Calculated properties

[SevenNet-l3i5 (machine-learned potential)] InSnSb (space group P3m1), on the lattice of AuSnSb (remark: without LO-TO splitting): highest Γ-point phonon frequency = 133 cm⁻¹
[AM05] MgSe2 (space group R-3m, rhombohedral) (remark: without LO-TO splitting): highest Γ-point phonon frequency = 276 cm⁻¹
[PET-OMat-S (machine-learned potential)] Ni2LaGe (space group R-3m, rhombohedral) (remark: without LO-TO splitting): highest Γ-point phonon frequency = 247 cm⁻¹
[r²SCAN] ordered GaP0.25Sb0.75 (space group P3m1, trigonal) (remark: without LO-TO splitting): highest Γ-point phonon frequency = 343 cm⁻¹
[PET-OMAD-S (machine-learned potential)] calcium diantimonide (CaSb2) (space group Cmcm, orthorhombic) (remark: without LO-TO splitting): highest Γ-point phonon frequency = 194 cm⁻¹
[GGA-PBEsol] Cu5Co (space group P4/mmm, tetragonal), uniaxial [001] strain of +2.25%, laterally clamped (remark: without LO-TO splitting): highest Γ-point phonon frequency = 253 cm⁻¹
[r²SCAN] NiBa2SbO6 (space group Fm-3m, cubic) (remark: without LO-TO splitting): highest Γ-point phonon frequency = 629 cm⁻¹
[r²SCAN] nickel monoaluminide (NiAl) (space group Pmmn, orthorhombic) (remark: without LO-TO splitting): highest Γ-point phonon frequency = 369 cm⁻¹
[PET-OMat-S (machine-learned potential)] Ga5PBi3Sb (space group Imm2, orthorhombic) (remark: without LO-TO splitting): highest Γ-point phonon frequency = 275 cm⁻¹
[CHGNet 0.3.0 (machine-learned potential)] BaNi2P2 (space group I4/mmm), +3.6% biaxial strain in the (001) plane, other dimensions held (remark: without LO-TO splitting): highest Γ-point phonon frequency = 220 cm⁻¹
[GGA-PBEsol] Cr3Si-type PtTa3 (remark: without LO-TO splitting): highest Γ-point phonon frequency = 235 cm⁻¹
[PET-OMat-S+D3(BJ) (machine-learned potential)] CdSrAsI (space group R-3m, rhombohedral), (0001) in-plane biaxial strain of -1% (remark: without LO-TO splitting): highest Γ-point phonon frequency = 180 cm⁻¹